Calculated properties

* ruthenia (P4$_2$/mnm), rutile-type structure, in shear on (110) along [001], other stresses relaxed: r2SCAN (remark: this method missed its lab check; run without spin, though a magnetic state lies lower at the highest stress; in r2SCAN an instability sets in before the peak; the crystal gives way abruptly) ideal shear strength (first peak of the true stress) 29.8 GPa
* elemental iron (Im$\bar{3}$m), in shear on (112) along [11-1], other stresses relaxed: r2SCAN (remark: the same calculation in PBEsol missed its lab check; functionals differ widely for this metal; in PBEsol an instability sets in before the peak) ideal shear strength (first peak of the true stress) 12.7 GPa
* nickel monogermanide (Pnma), MnP-type structure, axes b < a < c, in shear on (010) along [001], other stresses relaxed: RPBE (remark: the same calculation in r2SCAN missed its lab check) ideal shear strength (first peak of the true stress) 4.57 GPa
* beryllium monoxide (P6$_3$mc), wurtzite structure, in shear on (0001) along [1-100], other stresses relaxed: RPBE (remark: the same calculation in r2SCAN missed its lab check) ideal shear strength (first peak of the true stress) 25.1 GPa